* RbAgS3, (001) film, about 10 Å thick (on the ordered crystal's own axes): r2SCAN ionization potential 4.74 eV
* Ti2ZnGa (#123), neutral vacant zinc site, 32-atom cell: r2SCAN density of states within about 0.4 eV of the Fermi level 0.837 states/eV per atom